Computed values

With r2SCAN meta-GGA, we obtain for Sc3Hf2ZrNi6 (C2/m) (remark: doubtful: the cell and its end members may not have kept one structure) an alloy formation enthalpy from the P4/mmm parent compounds ScZrNi2 and ScHfNi2 of 0.105 meV atom⁻¹.
With r2SCAN meta-GGA, we obtain for Sc3HfZr2Ni6 (C2/m, no. 12) (remark: doubtful: the cell and its end members may not have kept one structure) an alloy formation enthalpy from the P4/mmm parent compounds ScZrNi2 and ScHfNi2 of -1.735 meV atom⁻¹.